{"compound": "a parallel bilayer of MoS2 in AbA BcB stacking", "system": "sites lettered from the bottom, anions in capitals", "method": "HSE06 on r2SCAN+rVV10 geometries", "remark": "not checked against measurements", "theoretical energy gap [eV]": 1.72}
{"compound": "the gas-phase ion-pair formation e⁻ + HfCl3(StBu) → HfCl3⁻ + StBu⁺ (rearranged) + e⁻", "method": "ωB97M-V//ωB97X-D3(BJ)", "remark": "not checked against measurements", "thermodynamic threshold (T = 0 K) [eV]": 8.92}